compound & space group & system & method & calculated E$_{gap}$ [eV] & experiment \\
\hline
L12 NbRu3 & Pm-3m & -1.6% biaxial strain in the (111) plane & HSE & 0.00 & unstrained NbRu3 (phase not stated): band gap 0 eV (a metal, no gap) \\
NaAlPo2 & I4/mcm & - & r²SCAN & 1.30 & - \\
ordered Sn$_{0.875}$Ge$_{0.125}$AsSe & P2, no. 3 & at 1 GPa & HSE06+D3(BJ) & 1.87 & - \\
Ag2 La1 Si2 Sr1 & P$\bar{3}$m1, no. 164 & lattice fixed to that of SrLaAg$_{2}$Ge$_{2}$ & HSE & 0.00 & - \\
ordered CaS$_{0.5}$Se$_{0.5}$ & P4/mmm, no. 123 & biaxial ε$_{∥}$ = +0.75%, (001) plane & HSE & 3.24 & - \\
Ta1 V5 & Cmmm, no. 65 & - & TPSS & 0.00 & - \\
Cd1 In1 Mn1 & Pmmm, no. 47 & lattice fixed to that of MnInAl & PBEsol+DMFT & 0.00 & - \\
Sr3CaO4 & Pm-3m & - & AM05 & 3.24 & - \\